AgAl3 in P6_3/mmc; rSCAN; N(E) within ~0.2 eV of EF 0.435 states/eV per atom
tetragonal Nb4N3, +1.5% equibiaxial strain in (110); SCAN; theoretical band gap Eg 0.00 eV [experiment: unstrained Nb4N3 (tetragonal, I4/mmm): band gap = 0 eV (a metal, no gap)]
Ge4SSe2Te in Pm, -2% equibiaxial strain in (001); LDA+SOC; theoretical band gap Eg 0.15 eV
RuCoNi2 in F-43m; r²SCAN; magnetic moment per atom 1.26 μB/atom